{"formula": "AlN (P63mc) with Se on 1.39% of the N sites (6.7×10²⁰ cm⁻³)", "case": "periodic array of neutral dopants, at the undoped r2SCAN lattice, site symmetry m", "xc": "r2SCAN meta-GGA", "remark": "not checked against measurements", "mean linear strain ε_lin if the fixed-cell constraint were released [%]": 0.404, "lattice strain parallel to c on releasing the cell constraint [%]": 0.513, "in-plane lattice strain (⊥ c) on relaxing the cell [%]": 0.349, "relative change in lattice parameter per unit dopant concentration [Å³]": 6.05, "calculated strain-only band gap change ΔEg on doping [eV]": -0.102}
{"formula": "zinc-blende SiC (3C, F-43m) with 6.25% O substitution on the Si sublattice (3.0×10²¹ dopants/cm³)", "case": "periodic array of neutral dopants, at the undoped r2SCAN lattice, site symmetry mm2", "xc": "r2SCAN meta-GGA", "remark": "not checked against measurements", "mean linear strain ε_lin if the fixed-cell constraint were released [%]": 0.120, "relative change in lattice parameter per unit dopant concentration [Å³]": 0.40, "calculated strain-only band gap change ΔEg on doping [eV]": 0.002}
{"formula": "Ge (Fd-3m) with Cd on 1.56% of the Ge sites (6.8×10²⁰ cm⁻³)", "case": "periodic array of neutral dopants, at the undoped r2SCAN lattice", "xc": "r2SCAN meta-GGA", "mean linear strain ε_lin if the fixed-cell constraint were released [%]": 0.225, "relative change in lattice parameter per unit dopant concentration [Å³]": 3.29}
{"formula": "wurtzite-phase CdSe (P6_3mc) with an Ga concentration of 4.9×10²⁰ cm⁻³ (2.78% of the Cd sites)", "case": "periodic dopants (q = 0), undoped r2SCAN+rVV10 cell", "xc": "r2SCAN meta-GGA", "remark": "not checked against measurements", "mean linear strain ε_lin if the fixed-cell constraint were released [%]": -0.025, "lattice strain parallel to c on releasing the cell constraint [%]": 0.051, "in-plane lattice strain (⊥ c) on relaxing the cell [%]": -0.063, "relative change in lattice parameter per unit dopant concentration [Å³]": -0.51, "calculated strain-only band gap change ΔEg on doping [eV]": -0.001}